First-principles data

When GaIrMgSr [R3m, rhombohedral] is calculated with HSE12 (remark: doubtful), the mean Fermi velocity is 5.351 10⁵ m/s. We ran MACE-MPA-0 (machine-learned potential) on Ti2TaCu3 [P2/m] (remark: without LO-TO splitting) and found that its top optical phonon is 235 cm⁻¹. We ran r2SCAN+SOC on Sn8HgZn3 [Pm-3m, cubic] and found that its volume is 25.9 Å³ per atom. We ran PBEsol on CsPbTlCl6 [P312] (-1% biaxial strain in the (11-20) plane) (remark: without LO-TO splitting) and found that its top optical phonon is 237 cm⁻¹. We ran SevenNet-l3i5 (machine-learned potential) on MgBaTe2 [Cmcm, orthorhombic] and found that its volume is 37.9 Å³ per atom. We ran PBEsol on Fe5Mo [C2/m, monoclinic] and found that its density of states within about 0.2 eV of the Fermi level is 0.783 states/eV per atom, its spin polarisation near the Fermi level is 14.98 %, its shear modulus (Hill average) is 95.54 GPa, its Young's modulus (Hill average) is 251.1 GPa, its largest spin moment on one atom is 2.285 μB and its Poisson's ratio (Hill average) is 0.314. We ran PBEsol+SOC on La2Rh4CoNiB2 [I4/mmm] and found that its density of states within about 0.2 eV of the Fermi level is 0.394 states/eV per atom, its largest spin moment on one atom is 0.527 μB and its largest orbital moment on one atom, in size is 0.058 μB. When Ga3BN3P [P3m1, trigonal] is calculated with rSCAN, the calculated band gap is 0.72 eV. When VCa2O4 [I4/mmm, tetragonal] (at the lattice parameters of Sr2VO4) is calculated with PBEsol, the net moment is 0.12 μB per atom. When Rh3Zr2Y [P4/mmm, tetragonal] is calculated with PET-OMat-S (machine-learned potential), the volume is 18.8 Å³ per atom. When PbLa2TiO6 [P21/c] is calculated with SevenNet-l3i5 (machine-learned potential), the volume is 15.0 Å³ per atom. We ran vdW-DF3-opt1 on CdZnHf10 [I4/mmm, tetragonal] and found that its volume is 20.7 Å³ per atom.